DFT results

Bi4SeTe5 (R-3m), -1.6% uniaxial strain along [1-100] by r2SCAN+rVV10 -> minimum optical phonon frequency ω$_{min}$ at the Γ point (imaginary modes negative) 14.66 1/cm